First-principles data

crystal	space group	system	theory	remark	surface energy [J/m²]	experiment
Ba2OS	R-3m	(11-20) surface, 8.3 Å film	optB86b-vdW	doubtful: it includes the strain energy of another functional's geometry	0.60	-
ordered Sb₂S₁.₅Te₁.₅	No. 12	(010) surface, 8.1 Å thick film	PET-MAD-S 1.6 (machine-learned potential)	-	0.10	-
cubic ZnTe	-	(110) surface, 4.3 Å thick film	rev-vdW-DF2	-	0.32	surface energy 0.56 J/m² ((110) face, fracture energy, fracture experiments)
wurtzite CdTe	P63mc	(11-20) surface, 11.7 Å film	GGA-PBE	-	0.17	-
CsCl-type LiPd	-	(110) surface, 10.4 Å thick film	GGA-PBE	-	1.02	-
hexagonal MoP	-	(112̄0) surface, 9.6 Å thick film	GGA-PBE	doubtful: it includes the strain energy of another functional's geometry	2.48	-
SrH₂	No. 225	(111) surface, 10.2 Å thick film	GGA-PBE	-	0.30	-
δ-AuSn	-	(101̄0) surface, 15.0 Å thick film	PBE+D3(BJ)	doubtful: it includes the strain energy of another functional's geometry	0.93	-
ordered Hf₀.₅Ti₀.₅Si₂	No. 22	(110) surface, 4.3 Å thick film	PET-MAD-S 1.6 (machine-learned potential)	-	2.03	-
GaAlNP	P3m1	(11-20) surface, 8.7 Å film	r²SCAN	doubtful: it includes the strain energy of another functional's geometry	0.45	-
HfZrWN₃	No. 44	(010) surface, 4.5 Å thick film	PET-OMat-S (machine-learned potential)	-	0.93	-
AuCuSn8	C222	(100) surface, 6.4 Å film	PET-OMat-S (machine-learned potential)	-	0.36	-
chalcopyrite CdSnP₂	-	(110) surface, 6.3 Å thick film	optB88-vdW	-	0.76	-
CdS	P63mc	(10-10) surface, 3.6 Å film	PET-MAD-S 1.6 (machine-learned potential)	-	0.35	-
B1 ZnO	-	(110) surface, 6.0 Å thick film	r²SCAN	-	1.69	-
rutile TiO₂	-	(100) surface, 6.9 Å thick film	GGA-PBE	doubtful: it includes the strain energy of another functional's geometry	0.75	TiO2 (rutile, P42/mnm): mean surface energy 2.2 J/m² (anhydrous surface)
ordered Ta₀.₅Nb₀.₅Sb	No. 44	(100) surface, 7.3 Å thick film	GGA-PBE	doubtful: it includes the strain energy of another functional's geometry	1.64	-
CuS	No. 63	(001) surface, 21.1 Å thick film	MACE-MPA-0 (machine-learned potential)	-	0.62	-
2H-GaSb	-	(101̄0) surface, 3.7 Å thick film	LDA	doubtful: it includes the strain energy of another functional's geometry	0.52	-
Pd₂Ni₃	No. 139	(110) surface, 3.8 Å thick film	GGA-PBE	-	1.78	-
RuFe₂Ni	No. 123	(110) surface, 8.4 Å thick film	MACE-MPA-0 (machine-learned potential)	doubtful: the cells may differ in a second way, such as a distortion that only some of them made, so their differences needn't come from the stated change	2.00	-
Si₂CGe	No. 186	(112̄0) surface, 8.6 Å thick film	PET-OMat-S (machine-learned potential)	-	0.28	-
α-cristobalite SiO₂	-	(001) surface, 6.9 Å thick film	GGA-PBE	doubtful: it includes the strain energy of another functional's geometry	2.03	SiO2 (phase not stated): mean surface energy 0.3 J/m²
ordered ZnS₀.₅Se₀.₅	No. 186	(101̄0) surface, 6.7 Å thick film	GGA-PBEsol	-	0.49	-